Computed values

| Crystal | Symmetry | Theory | Result |
|---|---|---|---|
| La$_{2}$RuAg | No. 10 | r2SCAN meta-GGA | unscreened Drude ħω_p 4.04 eV; minimum unscreened ħω_p over polarizations 3.66 eV; position of the lowest plasmon resonance 10.91 eV; plasmonic quality factor −ε$_{1}$/ε$_{2}$ at 633 nm 0.10; solar absorptance at zero transmittance 43 %; luminous transmittance of a 10 nm thick film 20 % |
| Sc5Ag4Al | P4/mmm | r2SCAN meta-GGA | shear elastic modulus 36.3 GPa; Young's modulus 95.8 GPa; Poisson's ratio 0.32; mass per unit volume 5.72 g/cm³; bulk modulus (K) 87.6 GPa; universal elastic anisotropy index 1.4 |
| K$_{2}$Mn(SeO$_{4}$)$_{2}$·2H$_{2}$O | No. 2 | r2SCAN+U | second-order elastic constant C$_{11}$ 88.8 GPa; second-order elastic constant C$_{12}$ 31.1 GPa; second-order elastic constant C$_{13}$ 19.9 GPa; second-order elastic constant C$_{22}$ 45.4 GPa; second-order elastic constant C$_{23}$ 17.3 GPa; second-order elastic constant C$_{33}$ 54.4 GPa |
| BaCuMgF$_{7}$ | No. 14 | r2SCAN meta-GGA | hole eff. mass (3° from a) 3.9 m0 |
| Nb$_{6}$MoCr | No. 139 | r2SCAN meta-GGA | distance between the nearest niobium and chromium atoms 2.77 Å; distance between the nearest niobium and molybdenum atoms 2.77 Å; shortest Nb–Nb bond length 2.83 Å |
| Si2NCl5 | P21/c | r2SCAN+rVV10 | V$_{zz}$ at the N nucleus -4.51 ×10²¹ V/m²; N-site field-gradient asymmetry parameter 0.07; absolute value of eQV_zz/h at the nitrogen nucleus 2.23 MHz; highest N NQR frequency 1.71 MHz |
| P$_{4}$S$_{10}$ | No. 2 | r2SCAN+rVV10 | first-order pressure coefficient of the electronic gap -233 meV/GPa; theoretical band gap volume deformation potential 2.39 eV; theoretical volume deformation potential of the minimum direct band gap 2.35 eV; bulk modulus (K) 10.3 GPa |
| Ba3SrPd8 | R3m | r2SCAN meta-GGA | worst-axis resistivity scaling figure of merit ρ$_{0}$ × λ 48.0 ×10⁻¹⁶ Ω m² |
| BiInSeS$_{2}$ | No. 11 | r2SCAN+rVV10 | E$_{hull}$ 46 meV atom⁻¹; E$_{coh}$ 3.38 eV per atom; mass per unit volume 5.93 g/cm³; ΔE$_{f}$ with SOC -0.504 eV per atom |
| CoNiGe2 | Pmc21 | r2SCAN meta-GGA | Drude plasma energy ħΩ_p 2.64 eV; Fermi velocity v$_{F}$ (rms) 3.95 ×10⁵ m/s; ρλ 31.7 ×10⁻¹⁶ Ω m²; minimum plasma frequency 1.95 eV; ω$_{p}$,max 3.57 eV; ρλ product along the best axis 18.7 ×10⁻¹⁶ Ω m² |
| LaAuZn$_{2}$ | No. 216 | r2SCAN meta-GGA | D(E$_{F}$) with spin-orbit interaction 0.42 per eV per atom |
| Ag$_{2}$CdPdCl$_{6}$ | No. 1 | HSE06 hybrid DFT | theoretical energy band gap 2.29 eV |